DFT results

amorphous InGaZnO$_{4}$ generated with a cooling rate of 270 K/ps, In atom (bonded to 6 O at 2.06 to 2.49 Å), defect-free, quenched sample 5 by LAK on r2SCAN geometries (remark: such values missed their lab check, which had only other elements; a learned potential made the glass) => indium-115 quadrupolar coupling C_Q -226 MHz